crystal & space group & functional & mean bond length between the V site and its 16 nearest neighbours [Å] \\
\hline
Nb$_2$V$_2$Cr$_6$CoNi & P2/m & r2SCAN meta-GGA & 2.803 \\